* Ge<sub>3</sub>C in No. 186, +1.5% biaxial strain parallel to (0001): GFN1-xTB (tight binding) volume per atom 19 A^3/atom
* LaLuAl<sub>2</sub>O<sub>6</sub> in No. 155: GGA-PBE (remark: doubtful) mean Lu-site bond distance (CN = 3) 2.239 Å
* Li<sub>2</sub>TaO<sub>2</sub> in No. 164: GGA-PBEsol mean density of states in a window of roughly ±0.2 eV centred on E<sub>F</sub> 0.176 states/eV per atom
* PtSSe in No. 5: GFN1-xTB (tight binding) (remark: doubtful: this method may have relaxed the cell to another structure than the given one) mean density of states in a window of roughly ±0.4 eV centred on E<sub>F</sub> 0.240 states/eV per atom, energy difference ΔE with respect to the P3m1 ordered configuration 61.40 meV atom⁻¹
* Ba<sub>2</sub>TiPbO<sub>6</sub> in No. 225, -3.6% biaxial strain parallel to (001): GGA-PBE theoretical smallest valence-to-conduction band gap at the same k-point 2.111 eV
* Y<sub>3</sub>Al<sub>4</sub>N<sub>7</sub> in No. 12: GGA-PBE effective mass of electrons 0.35 mₑ
* C15 ZrIr<sub>2</sub>: r²SCAN mean density of states in a window of roughly ±0.2 eV centred on E<sub>F</sub> 0.918 states/eV per atom
* Ga<sub>2</sub>Al<sub>2</sub>Se<sub>3</sub>S in No. 156: PBE+D3(BJ) volume per atom 24 A^3/atom